Computed values

ordered Hg$_{0.4}$Zn$_{0.6}$Te (space group R3m) by r²SCAN → electron effective mass 0.05 m_0
ZnRhHfSc (space group F-43m), neutral Hf on the Zn site, 32-atom supercell, referenced to the pure elements by r2SCAN+SOC (remark: doubtful: it includes the strain energy of another functional's geometry) → E$_{form}$ 1.89 eV
ordered Hf$_2$Sn$_{0.5}$Ge$_{0.5}$ (space group P4/mcc), neutral interstitial H atom, 24-atom supercell, referenced to the pure elements by r2SCAN+SOC (remark: doubtful: it includes the strain energy of another functional's geometry) → E$_{form}$ -0.96 eV
Sr$_4$NaB$_3$N$_6$ (space group Im-3m) by PET-OMAD-S (machine-learned potential) → formation energy per atom -1.14 eV/atom